Compound & Symmetry & System & Functional & Remark & Surface energy per unit area [J/m²] \\
\hline
(01-15)-oriented rhombohedral CsTe2O6 surface & R-3m & - & r2SCAN & may be polar & 0.73 \\
(13-1)-oriented monoclinic CoRh2S4 surface & C2/m & no spin & r2SCAN+rVV10 & - & 1.25 \\
(110)-oriented chalcopyrite Ga0.5Al0.5As surface & - & - & r2SCAN & - & 0.78 \\
(211)-oriented monoclinic Sc4V6C9 surface & P2/m & - & r2SCAN & - & 1.27 \\
(110)-oriented orthorhombic Ca9Sc2O12 surface & Cmcm & - & r2SCAN & - & 1.27 \\
(0001)-oriented hexagonal CuScHf2N4 surface & P63/mmc & - & r2SCAN & - & 1.42 \\
FeCr2O4 & I41/amd & (101) surface & r2SCAN & - & 1.49 \\
(111)-oriented orthorhombic CoNiSi2 surface & Pmn21 & - & r2SCAN & - & 2.12 \\
(10-1)-oriented triclinic Zr24IrO47 surface & P1 & - & r2SCAN & - & 1.36 \\
Mg16Sb8N23F & P1 & (041) surface & r2SCAN & - & 1.44 \\
NiHf(BO3)2 & R-3 & (10-17) surface & r2SCAN+U & - & 1.11 \\
(10-2)-oriented triclinic Na3Ge3TaSi2O14 surface & P1 & - & r2SCAN & may be polar & 1.25 \\
(100)-oriented cubic Li5RhPd4In6 surface & F-43m & - & r2SCAN+rVV10 & - & 1.16 \\
La5Th3Ge6 & P1 & (11-2) surface & r2SCAN & - & 1.06 \\
(110)-oriented monoclinic Li3Ta8Ir8Al3Sn5 surface & Cm & - & r2SCAN & may be polar & 2.36 \\
MnGe2O6 & Pbcn & (100) surface & r2SCAN & - & 1.62 \\